First-principles data

Crystal	Symmetry	Case	Method	Remark	Result
rutile tungsten dioxide	-	at a pressure of 1.5 GPa	OFR2	-	theoretical bandgap 0.00 eV
AlGeTaO6	P4_2nm, No. 102	-	r2SCAN0	-	theoretical smallest direct gap 4.903 eV
ScRhGa	Pnma, No. 62	-	DFT-HSE06	-	density of states within about 0.4 eV of the Fermi energy 0.474 states/eV per atom
nickel titanium oxide	R-3, No. 148	-	PBEsol+DMFT	-	largest persistent d-electron local moment in the paramagnet 1.853 Bohr magnetons; maximum equal-time d-shell moment 1.896 Bohr magnetons
MgVN2	R-3m, No. 166	antiferromagnetic order between adjacent (11-20) planes	DFT-HSE06	doubtful: it includes the strain energy of another functional's geometry	energy difference E − EFM (reference initialized as FM) 90.64 meV per V atom
Ga4Al3P2As5	Imm2, No. 44	-	PET-OMAD-S (machine-learned potential)	-	cell volume per atom 22.0 A^3/atom
Fe7Mn3	P3m1	-	MEAM (force field)	-	cell volume per atom 11.9 A^3/atom
Ti4CoCu8Al3	P4/mmm, No. 123	ε_biax = +1.6% in the (001) plane, all other strains zero	DFT-PBEsol	-	density of states within about 0.4 eV of the Fermi energy 0.766 states/eV per atom; DOS spin polarization near EF -8.23 %; largest atomic spin magnetic moment 1.321 Bohr magnetons; total energy per atom referenced to zero strain 5.801 meV/atom; mean in-plane stress (negative in compression) 4.319 GPa